[r2SCAN + SOC] monoclinic double perovskite Sr2CaMoO6, electrons: Seebeck coefficient at 900 K (doping 1e+18 per cm³) = -766 μV/K, Seebeck coefficient at 900 K (doping 1e+19 per cm³) = -568 μV/K, Seebeck coefficient at 900 K (doping 1e+20 per cm³) = -371 μV/K, Seebeck coefficient at 900 K (doping 1e+21 per cm³) = -181 μV/K
[r2SCAN] TeO3 [Pnna], at 600 K: median free path (heat carriers) = 45 nm, median speed (heat carriers) = 2.9 km/s, median lifetime (heat carriers) = 15 ps
[HSE06 + SOC] Ag3CuS2 [I41/a, #88], holes: Seebeck coefficient at 600 K (doping 1e+18 per cm³) = 765 μV/K, Seebeck coefficient at 600 K (doping 1e+19 per cm³) = 566 μV/K, Seebeck coefficient at 600 K (doping 1e+20 per cm³) = 368 μV/K, Seebeck coefficient at 600 K (doping 1e+21 per cm³) = 170 μV/K
[r2SCAN] CuIn2AsS2 [I-4m2, #119], evaluated at temperature T = 300 K: lattice thermal conductivity = 6.2 W/(m K), isotopically pure lattice thermal conductivity = 6.2 W/(m K), lattice thermal conductivity in 100 nm grains = 2.9 W/(m K), lattice thermal diffusivity = 3.8 mm²/s, isochoric heat capacity = 1.64 MJ/(m³ K), heat capacity weighted anharmonic linewidth percent of frequency = 2.4
[r2SCAN+rVV10] Ba2GeSe4 [P21/m, #11] (remark: without LO-TO splitting): top optical phonon = 291 cm⁻¹
[r2SCAN] CaMn2P2 [P-3m1, #164]: mean on site force constant (Ca) = 79 N/m, mean on site force constant (Mn) = 116 N/m, mean on site force constant (P) = 135 N/m
[r2SCAN] PdZrF6 [R-3, #148]: mean phonon frequency (Pd) = 163 cm-1, mean phonon frequency (Zr) = 235 cm-1, mean phonon frequency (F) = 277 cm-1
[r2SCAN] BaSrCaWO6 [Cm, #8]: strongest Raman line = 824 cm-1, strongest Raman line percent of area = 32, strongest Raman line efficiency = 160 ×10⁻⁹ per cm per sr, total Raman efficiency = 490 ×10⁻⁹ per cm per sr, mean electronic permittivity = 4.08
[r2SCAN] La2Ru3RhSi4 [P-4m2, #115]: resistivity at 300 K = 23.0 μΩ cm
[r2SCAN] TmCuS2 [Pnma, #62]: rms displacement at 298 K (S, a) = 0.091 Å, rms displacement at 298 K (S, b) = 0.087 Å, rms displacement at 298 K (S, c) = 0.090 Å
[r2SCAN and r2SCAN+rVV10] Ge2TeSe [R3m, #160]: highest polar longitudinal frequency = 219 cm-1
[r2SCAN+rVV10] CsSn2Cl5 [I4/mcm, #140] (remark: has imaginary modes): most imaginary phonon frequency = -37 cm-1, highest phonon frequency = 265 cm-1, highest longitudinal phonon frequency at gamma = 265 cm-1
[r2SCAN] Zn2SiO4 [I-42d] (remark: without LO-TO splitting): top optical phonon = 926 cm⁻¹
[r2SCAN+rVV10] MgCd4Se5 [R3m, #160]: nearest neighbours (Mg–Se) = 2.56 Å, nearest neighbours (Cd–Se) = 2.64 Å
[HSE06 + SOC] CaGa4O7 [C2/c], holes: highest power factor over relaxation time (300 K) = 11 ×10¹⁰ W/(m K² s), highest power factor over relaxation time (600 K) = 14 ×10¹⁰ W/(m K² s), highest power factor over relaxation time (900 K) = 14 ×10¹⁰ W/(m K² s)
[r2SCAN] LiLa2SbO6 [P21/c, #14], evaluated at temperature T = 300 K: median free path (heat carriers) = 29 nm, median speed (heat carriers) = 2.7 km/s, median lifetime (heat carriers) = 8.0 ps